Computed values

- AlCuNi<sub>2</sub> in P4/mmm: r2SCAN density of states N(E) averaged over approximately E<sub>F</sub> ± 0.2 eV 0.248 states/eV per atom, Voigt–Reuss–Hill shear modulus 87.06 GPa, Hill Young's modulus E<sub>H</sub> 226.1 GPa, stiffness matrix element C11 273.2 GPa, stiffness matrix element C12 118.0 GPa, stiffness matrix element C13 167.3 GPa
- Pt<sub>3</sub>Cu<sub>2</sub>La in Cmmm: r2SCAN+SOC density of states N(E) averaged over approximately E<sub>F</sub> ± 0.2 eV 0.459 states/eV per atom
- NiAs-type titanium monosulfide: r2SCAN density of states N(E) averaged over approximately E<sub>F</sub> ± 0.2 eV 0.617 states/eV per atom, average v<sub>F</sub> 2.746 10⁵ m/s
- AgPdYMg in F-43m: WC density of states N(E) averaged over approximately E<sub>F</sub> ± 0.2 eV 0.646 states/eV per atom, average v<sub>F</sub> 5.959 10⁵ m/s
- TiHfSi in I4/mmm: WC density of states N(E) averaged over approximately E<sub>F</sub> ± 0.2 eV 0.881 states/eV per atom
- Ta4Mo in I4/m: HSE06 density of states N(E) averaged over approximately E<sub>F</sub> ± 0.2 eV 0.795 states/eV per atom
- VTi<sub>2</sub>Si<sub>2</sub>Ge in Cmmm: AM05 density of states N(E) averaged over approximately E<sub>F</sub> ± 0.2 eV 0.633 states/eV per atom
- GaNi<sub>3</sub>La<sub>2</sub> in P-6m2: HISS density of states N(E) averaged over approximately E<sub>F</sub> ± 0.2 eV 0.523 states/eV per atom